Calculated properties

Formula, Space group, Method, Remark, Result
trigonal tin ditelluride (SnTe2), "P-3m1, No. 164", r²SCAN, -, shear modulus 11 GPa; Young's modulus 29 GPa
rhombohedral KSr15MgAl7Nb8O48, "R3m, No. 160", r²SCAN, -, volume 11.9 Å³ per atom
orthorhombic MgCd2TeSe2(010) slab, "Cmc2_1, No. 36", r2SCAN+rVV10, -, ionization potential 6.06 eV
orthorhombic CaYGaO4, "Pnma, No. 62", HSE, -, computed least direct gap 5.65 eV; density 5.18 g/cm³; energy above competing phases 117 meV/atom
tetragonal WNi6Ge, "P4/mmm, No. 123", r²SCAN, -, density 11.09 g/cm³; energy above competing phases 61 meV/atom; cohesive energy 5.07 eV/atom; states at Fermi level 0.80 per eV per atom
trigonal Ni4MnRe2As4TeO26, "P3, No. 143", r2SCAN+U+rVV10, the magnetic order is undecided, magnetisation 0.03 T; lead of parallel spins over the best other order -6 meV per magnetic atom
TaO(AsO4), P41212, r²SCAN, -, computed band gap 4.04 eV
orthorhombic Fe3Co5(010) slab, "Cmmm, No. 65", r²SCAN, -, surface energy 2.54 J/m²